Simulation summary

At the PBEsol on rescaled r2SCAN geometries level, Ar bound to the Rh vacancy in Al1 Rh1 (Pm-3m) (remark: not checked against measurements; the small cell strains the interstitial, raising its energy) shows a log10 of the vacancy concentration per host atom required to trap 50% of the Ar at 100 °C of -82.7, a log10 of the vacancy concentration per host atom required to trap 50% of the Ar at 400 °C of -45.7 and a log10 of the vacancy concentration per host atom required to trap 50% of the Ar at 800 °C of -28.6.
According to DFT-r2SCAN, Ar trapped at a vacancy of Pt in PtAl2 (Fm-3m) (remark: not checked against measurements; the lowest interstitial has a host atom off its site, which may take a high barrier to reach; in the undisturbed crystal it would dissolve less, bind to vacancies much more strongly and perhaps move faster) has a log10 of the vacancy concentration per host atom required to trap 50% of the Ar at 100 °C of -28.7, a log10 of the vacancy concentration per host atom required to trap 50% of the Ar at 400 °C of -15.8 and a log10 of the vacancy concentration per host atom required to trap 50% of the Ar at 800 °C of -9.9.